wurtzite AlN (space group P6_3mc, hexagonal), Be_Al–C_N complex, charge +1, spin 1/2, about Cs symmetry, nucleus: N with 4 Al at 1.85 to 1.91 Å, 3.16 Å from the atom with the most spin, mean of 2 alike | r²SCAN on HSE06 geometries (remark: this charge is never the stable one; in a test radical the isotropic part was over 25% off the all-electron value) | isotropic hyperfine parameter A_iso of ¹⁴N 7.03 MHz | ¹⁴N anisotropic hyperfine constant b (A∥ = a + 2b) 2.21 MHz
wurtzite GaN (space group P63mc), Cd on Ga's site next to interstitial Ga, charge +1, spin 1/2, about Cs symmetry, nucleus: N with 4 Ga at 1.94 to 1.95 Å, 5.01 Å from the atom with the most spin, mean of 2 alike | r²SCAN on HSE06 geometries (remark: this charge is never the stable one; in a test radical the isotropic part was over 25% off the all-electron value) | isotropic hyperfine parameter A_iso of ¹⁴N 5.03 MHz | ¹⁴N anisotropic hyperfine constant b (A∥ = a + 2b) 0.45 MHz
h-BN (space group P63/mmc), Si on B's site next to a vacancy of B, at the measured lattice, charge -3, spin 1/2, about C1 symmetry, nucleus: N with 2 B at 1.41 to 1.45 Å and 1 Si at 1.71 Å, 1.71 Å from the atom with the most spin | hybrid DFT (HSE06) | isotropic hyperfine parameter A_iso of ¹⁴N 5.54 MHz | ¹⁴N anisotropic hyperfine constant b (A∥ = a + 2b) 1.86 MHz | atomic spin population (Voronoi partitioning) 0.032 electrons | site-projected net spin of s character (PAW sphere) 0.002 electrons | N_p↑ − N_p↓ in the atom's PAW sphere 0.019 electrons
β-Si3N4, Ge_Si–Ge_Si complex, charge -1, spin 1/2, about C1 symmetry, nucleus: N with 2 Si at 1.66 to 1.69 Å and 1 Ge at 1.93 Å, 1.93 Å from the atom with the most spin | r²SCAN on HSE06 geometries (remark: this charge is never the stable one; in a test radical the isotropic part was over 25% off the all-electron value) | isotropic hyperfine parameter A_iso of ¹⁴N 93.2 MHz | ¹⁴N anisotropic hyperfine constant b (A∥ = a + 2b) 7.49 MHz